First-principles data

formula  system  method  remark  result
H/Si(001)-(2×1) with unrebonded SB-type steps  reaction Si2H6(g) + H* → SiH3* + SiH4(g) (exchange with a surface group; the molecule's Si atom gives one of its own H atoms to the leaving group, and takes the surface's) at a surface Si atom at a step's edge, surface supercell of 4.73 nm²  transition-state theory on HSE06-D3(BJ)//r2SCAN+rVV10  not checked against measurements  log10 r (r in s⁻¹ per free site), from the gas phase at 1 Torr and 400 °C -7.3; log10 r (r in s⁻¹ per free site), from the gas phase at 1 Torr and 600 °C -5.0; log10 r (r in s⁻¹ per free site), from the gas phase at 1 Torr and 800 °C -3.6; log10 r (r in s⁻¹ per free site), from the gas phase at 1 Torr and 1000 °C -2.5; base-10 logarithm of the rate constant (s⁻¹) at 400 °C, with the adsorbed state as the initial state -0.3; base-10 logarithm of the rate constant (s⁻¹) at 600 °C, with the adsorbed state as the initial state 2.5
a-SiO2 with 4.1 OH/nm²  reaction O-Si(nPr)Cl2* + H2O → O-Si(nPr)Cl(OH)* + HCl (co-reactant's ligand exchange; following O-H* + Si(nPr)Cl3 → O-Si(nPr)Cl2* + HCl; the grafted Si is bonded to one O of the surface), surface supercell of 1.45 nm²  transition-state theory on RPBE//r2SCAN+rVV10  r2SCAN+rVV10 missed its lab check on barriers; a lower path may exist; one patch of a glass that a learned potential made  log10 r (r in s⁻¹ per free site), from the gas phase at 1 Torr and 100 °C -11.2; log10 r (r in s⁻¹ per free site), from the gas phase at 1 Torr and 200 °C -8.6; log10 r (r in s⁻¹ per free site), from the gas phase at 1 Torr and 300 °C -6.9; log10 r (r in s⁻¹ per free site), from the gas phase at 1 Torr and 400 °C -5.7